tetragonal USbTe in P4/nmm, neutral Te-site vacancy (V_{Te}), supercell size: 24 atoms by optPBE-vdW -> density of states N(E) averaged over approximately EF ± 0.4 eV 1.903 states/eV per atom, near-EF spin polarization 83.85 %, total spin magnetic moment of the cell 22.26 μ_B, largest atomic spin magnetic moment 2.592 μ_B
tetragonal ZrPd₁₂Bi₃ in P4/mmm, neutral Bi-site vacancy (V_{Bi}) (site 2 of 2), supercell size: 32 atoms by DFT-PBEsol -> density of states N(E) averaged over approximately EF ± 0.4 eV 0.500 states/eV per atom
monoclinic InAlPSb in P2₁/m, neutral Al-site vacancy (V_{Al}), supercell size: 32 atoms by DFT-PBEsol -> density of states N(E) averaged over approximately EF ± 0.4 eV 0.371 states/eV per atom
tetragonal HfTiMoNi in P4mm, neutral Hf-site vacancy (V_{Hf}), supercell size: 32 atoms by hybrid DFT (HSE06) -> density of states N(E) averaged over approximately EF ± 0.4 eV 0.629 states/eV per atom
tetragonal CrCo₄Ga₃ in P4/mmm, neutral Co-site vacancy (V_{Co}) (8-fold site), supercell size: 32 atoms by TM -> density of states N(E) averaged over approximately EF ± 0.4 eV 0.582 states/eV per atom, near-EF spin polarization 46.37 %, total spin magnetic moment of the cell 15.15 μ_B, largest atomic spin magnetic moment 1.603 μ_B
cubic TiCu₃S₄ in P4̄3m, S-site Se (Se_{S}), site fraction 1/16 by DFT (r2SCAN) -> density of states N(E) averaged over approximately EF ± 0.4 eV 0.711 states/eV per atom
rhombohedral In₅N₃P₂ in R3m by hybrid DFT (HSE06) -> density of states N(E) averaged over approximately EF ± 0.4 eV 0.059 states/eV per atom
trigonal Sc₃Cu₄Sn₂ in P31m, neutral Sc-site vacancy (V_{Sc}), supercell size: 27 atoms by OFR2 -> density of states N(E) averaged over approximately EF ± 0.4 eV 0.601 states/eV per atom
cubic Ti₂WNi in Fm3̄m, neutral Ni-on-W antisite defect (Ni_{W}), supercell size: 32 atoms by DFT-PBEsol -> density of states N(E) averaged over approximately EF ± 0.4 eV 0.774 states/eV per atom
trigonal Ti₃FeS₆ in P3̄1c, neutral Fe-on-Ti antisite defect (Fe_{Ti}) (site 1 of 2), supercell size: 40 atoms by DFT-PBEsol -> density of states N(E) averaged over approximately EF ± 0.4 eV 0.670 states/eV per atom, near-EF spin polarization 4.71 %, total spin magnetic moment of the cell 5.658 μ_B, largest atomic spin magnetic moment 1.901 μ_B
cubic MgLaCuZn in F4̄3m, neutral Zn-on-Mg antisite defect (Zn_{Mg}), supercell size: 32 atoms by DFT (r2SCAN) -> density of states N(E) averaged over approximately EF ± 0.4 eV 0.529 states/eV per atom
cubic Hf₄BN₃ in Pm3̄m, neutral N interstitial (Nᵢ), supercell size: 32 atoms by DFT-PBEsol -> density of states N(E) averaged over approximately EF ± 0.4 eV 0.247 states/eV per atom
trigonal Ru₇Ir₅ in P3m1, Ru-site Pd (Pd_{Ru}) (site 3 of 7), 3.57% Pd-doped by DFT-PBEsol -> density of states N(E) averaged over approximately EF ± 0.4 eV 0.897 states/eV per atom
orthorhombic Sr₂Pd₃P₃ in Immm by SOGGA11 -> density of states N(E) averaged over approximately EF ± 0.4 eV 0.407 states/eV per atom
hexagonal Mg₃Pt₃Zn₂ in P6₃/mcm, Zn-site Al (Al_{Zn}), site fraction 1/8 by r²SCAN+SOC -> density of states N(E) averaged over approximately EF ± 0.4 eV 0.359 states/eV per atom
tetragonal Ta₂Ir₂Au in P4/mbm, Ta-site Ti (Ti_{Ta}), 12.5% Ti-doped by vdW-DF3-opt2 -> density of states N(E) averaged over approximately EF ± 0.4 eV 0.618 states/eV per atom
cubic PdAl₂ in Fm3̄m, Al-site Mn (Mn_{Al}), site fraction 1/32 by DFT-PBEsol (remark: doubtful) -> density of states N(E) averaged over approximately EF ± 0.4 eV 0.377 states/eV per atom
tetragonal RuRh₂NiAl₄ in P4mm, neutral Rh-site vacancy (V_{Rh}) (8-fold site), supercell size: 32 atoms by DFT (r2SCAN) -> density of states N(E) averaged over approximately EF ± 0.4 eV 0.333 states/eV per atom
tetragonal CaCu₈As₄ in I4/m, neutral Cu interstitial (Cuᵢ), supercell size: 26 atoms by r²SCAN+SOC -> density of states N(E) averaged over approximately EF ± 0.4 eV 0.262 states/eV per atom
orthorhombic Ca₁₀InHg₅ in Cmmm, small pair separation by r²SCAN+SOC -> density of states N(E) averaged over approximately EF ± 0.4 eV 0.799 states/eV per atom
TiTa3Mo4 in P4/mmm, neutral Ta vacancy (site 1 of 3), 32-atom cell by DFT-PBEsol -> density of states N(E) averaged over approximately EF ± 0.4 eV 0.939 states/eV per atom
trigonal Pt₂Al₃ in P3̄m1, Pt-site As (As_{Pt}), site fraction 1/18 by DFT-PBEsol -> density of states N(E) averaged over approximately EF ± 0.4 eV 0.232 states/eV per atom
cubic TiCr₂Mn in F4̄3m, neutral Cr-on-Ti antisite defect (Cr_{Ti}), supercell size: 32 atoms by DFT-PBEsol -> density of states N(E) averaged over approximately EF ± 0.4 eV 0.681 states/eV per atom
TaTi2C2Si in P-3m1, neutral N interstitial, 48-atom cell by EV93 -> density of states N(E) averaged over approximately EF ± 0.4 eV 0.279 states/eV per atom